Ge6Ni7Zr4 (Im-3m), gallium atom occupying a germanium lattice site, 1-in-12 replacement by r²SCAN → ΔE_sub 0.09 eV
Au6CuInSn8 (P-3m1), bismuth atom occupying a tin lattice site (site 2 of 4), 1-in-24 replacement by LDA (remark: doubtful: it includes the strain energy of another functional's geometry) → ΔE_sub 0.44 eV
CN7Nb3Ti5 (Cm), zirconium atom occupying a titanium lattice site (site 3 of 4), 1-in-10 replacement by PET-MAD-S 1.6 (machine-learned potential) → ΔE_sub 0.21 eV
Te6Zr5 (P-3m1), phosphorus atom occupying a tellurium lattice site (site 3 of 3), 1-in-18 replacement by HSE06 → ΔE_sub -0.09 eV
AsC2Hf4Te (P-6m2), zirconium atom occupying a hafnium lattice site (site 1 of 2), 1-in-16 replacement by HSE06 → ΔE_sub -0.24 eV
Mg2Hf2Ti (I4/mmm), Zn substituting for Mg, 1 in 10 by HSE06 → ΔE_sub -0.13 eV
Br3InSn (R3c), lead atom occupying an indium lattice site, 1-in-6 replacement by MS1 (remark: doubtful: it includes the strain energy of another functional's geometry) → ΔE_sub 1.13 eV
Bi2KNa2Rb3 (P3m1), tin atom occupying a bismuth lattice site (site 1 of 2), 1-in-8 replacement by SevenNet-l3i5 (machine-learned potential) → ΔE_sub 1.18 eV
Br2Cl4K2Mn (I4/mmm), rhenium atom occupying a manganese lattice site, 1-in-4 replacement by HSE06 (remark: doubtful: it includes the strain energy of another functional's geometry) → ΔE_sub 0.51 eV
MgYRh (Pnma), Al substituting for Mg, 1 in 8 by r²SCAN → ΔE_sub -0.83 eV
γ-N3Nb4 (I4/mmm), chromium atom occupying a niobium lattice site (5-fold site), 1-in-20 replacement by PBEsol → ΔE_sub 1.62 eV
MgO6Sc2Sn (R3), copper atom occupying a magnesium lattice site, 1-in-4 replacement by r²SCAN → ΔE_sub 5.41 eV
MoS3SeTa (R3m), tellurium atom occupying a selenium lattice site, 1-in-4 replacement by LDA (remark: doubtful: it includes the strain energy of another functional's geometry) → ΔE_sub 0.68 eV
4Hb-Se2Ta (P63/mmc), germanium atom occupying a selenium lattice site (site 1 of 2), 1-in-24 replacement by SCAN+rVV10 (remark: doubtful: it includes the strain energy of another functional's geometry) → ΔE_sub 2.10 eV
In6AlSb7 (Cm), Ge substituting for In (site 4 of 6), 1 in 18 by LDA (remark: doubtful: it includes the strain energy of another functional's geometry) → ΔE_sub 1.03 eV
AsMgRu (P4/nmm), cobalt atom occupying a ruthenium lattice site, 1-in-8 replacement by r²SCAN → ΔE_sub 0.54 eV